monoclinic Ni₃PdB₂ (Pm) / RPA@r2SCAN (remark: doubtful: the cell and its end members may not have kept one structure) / mixing energy relative to Pd₂B and Ni₂B in the Pnnm structure: 46.79 meV per atom